## cubic ruthenium monosilicide [Pm-3m], vacancy-mediated tantalum diffusion, Ru-site species + V_Ru pair, chemical-potential range cut off by elemental precipitation or spontaneous vacancies, stability against other compounds not imposed
RPBE on r2SCAN geometries results
remark: the same calculation in r2SCAN missed its lab check; an upper bound; diffusion in real samples may be far faster
diffusion activation energy at the equilibrium vacancy concentration under Ru-rich conditions: 4.20 eV
diffusion activation energy at the equilibrium vacancy concentration under Si-rich conditions: 3.73 eV

## cubic hafnium nitride [Fm-3m], vacancy-mediated scandium diffusion, Hf-site species + V_Hf pair, chemical-potential range cut off by elemental precipitation or spontaneous vacancies, stability against other compounds not imposed
optB86b-vdW on r2SCAN geometries results
remark: the same calculation in r2SCAN missed its lab check; diffusion in real samples may be far faster
diffusion activation energy at the equilibrium vacancy concentration under Hf-rich conditions: 6.36 eV
diffusion activation energy at the equilibrium vacancy concentration under N-rich conditions: 4.70 eV

## cubic nickel disilicide [Fm-3m], vacancy-mediated yttrium diffusion, Ni-site species + V_Ni pair, chemical-potential range cut off by elemental precipitation or spontaneous vacancies, stability against other compounds not imposed
r2SCAN results
remark: this method missed its lab check; diffusion in real samples may be far faster
diffusion activation energy at the equilibrium vacancy concentration under Ni-rich conditions: 2.47 eV
diffusion activation energy at the equilibrium vacancy concentration under Si-rich conditions: 2.13 eV

## cubic aluminum [Fm-3m], aluminum vacancy (V_{Al}) diffusion, diffusion of the material's own atoms
RPBE on r2SCAN geometries results
activation energy for diffusion including vacancy formation, thermal equilibrium vacancies: 1.16 eV

## orthorhombic zirconium disilicide [Cmcm], vacancy-mediated iron diffusion, on Zr's site, paired with a Zr vacancy, axes c < a < b, rich limits from the pure elements or spontaneous vacancy formation, competing phases ignored
PBEsol on r2SCAN geometries results
remark: the same calculation in r2SCAN missed its lab check; may not be converged with the cell's size; diffusion in real samples may be far faster
diffusion activation energy at the equilibrium vacancy concentration under Zr-rich conditions: 6.54 eV
diffusion activation energy at the equilibrium vacancy concentration under Si-rich conditions: 4.26 eV

## hexagonal tantalum nitride [P-62m], vacancy-mediated rhenium diffusion, Ta-site species + V_Ta pair, chemical-potential range cut off by elemental precipitation or spontaneous vacancies, stability against other compounds not imposed
PBEsol on r2SCAN geometries results
remark: the same calculation in r2SCAN missed its lab check; may not be converged with the cell's size; diffusion in real samples may be far faster
diffusion activation energy at the equilibrium vacancy concentration under Ta-rich conditions: 6.22 eV
diffusion activation energy at the equilibrium vacancy concentration under N-rich conditions: 3.53 eV

## trigonal diniobium nitride [P-31m], vacancy-mediated bismuth diffusion, Nb-site species + V_Nb pair, chemical-potential range cut off by elemental precipitation or spontaneous vacancies, stability against other compounds not imposed
RPBE on r2SCAN geometries results
remark: the same calculation in r2SCAN missed its lab check; diffusion in real samples may be far faster
diffusion activation energy at the equilibrium vacancy concentration under Nb-rich conditions: 5.10 eV
diffusion activation energy at the equilibrium vacancy concentration under N-rich conditions: 3.89 eV

## trigonal Ni2Al3 [P-3m1], vacancy-mediated vanadium diffusion, Al-site species + V_Al pair, chemical-potential range cut off by elemental precipitation or spontaneous vacancies, stability against other compounds not imposed
PBEsol on r2SCAN geometries results
remark: the same calculation in r2SCAN missed its lab check; an upper bound; diffusion in real samples may be far faster
diffusion activation energy at the equilibrium vacancy concentration under Ni-rich conditions: 2.74 eV
diffusion activation energy at the equilibrium vacancy concentration under Al-rich conditions: 3.77 eV